Simulation summary

formula, case, theory, remark, standard reduction potential vs SHE [V]
the aqueous half-reaction [Co(NH3)2(H2O)4]³⁺ + e⁻ ⇌ [Co(NH3)2(H2O)4]²⁺, -, PBE0-D3(BJ)/SMD//B3LYP-D4 with no outer waters and a literature proton hydration energy, the same calculation in ωB97M-V/SMD missed its lab check; the method's mean absolute error on like measurements is 0.38 V, 2.05
[Fe(CN)2(H2O)4]⁺/⁰ couple in water, "ligand, in any protonation state: cyanide", PBE0-D3(BJ)/SMD//B3LYP-D4 with no outer waters and a literature proton hydration energy, the same calculation in ωB97M-V/SMD missed its lab check; the method's mean absolute error on like measurements is 0.38 V, 1.17
aqueous half-reaction [Cu(NH2OH)2(H2O)4]²⁺ + e⁻ ⇌ [Cu(NH2OH)2(H2O)]⁺ + 3 H2O, "ligand, in any protonation state: hydroxylamine", LC-ωPBE-D3(BJ)/SMD//B3LYP-D4 with no outer waters and a literature proton hydration energy, the same calculation in ωB97M-V/SMD missed its lab check; the method's mean absolute error on like measurements is 0.44 V, 0.83
aqueous half-reaction [WO(OH)3(H2O)2] + H⁺ + e⁻ ⇌ [W(OH)4(H2O)2], -, LC-ωPBE-D3(BJ)/SMD//B3LYP-D4 with no outer waters, the same calculation in ωB97M-V/SMD missed its lab check; the method's mean absolute error on like measurements is 0.44 V, -0.80
aqueous half-reaction [Fe(CN)5(H2O)]²⁻ + e⁻ ⇌ [Fe(CN)5(H2O)]³⁻, "ligand, in any protonation state: cyanide", r²SCAN-D4/SMD//B3LYP-D4 with no outer waters and a literature proton hydration energy, the same calculation in ωB97M-V/SMD missed its lab check; the method's mean absolute error on like measurements is 0.26 V; a species may have a lower form, 0.05